DFT results

DFT (LDA) run on triclinic As₃PNb₄O₁₆ (space group P1) (remark: doubtful: it includes the strain energy of another functional's geometry) finished: ΔH_mix relative to AsNbO₄ (Pna21) and PNbO₄ (Pna21) = -2.227 meV atom⁻¹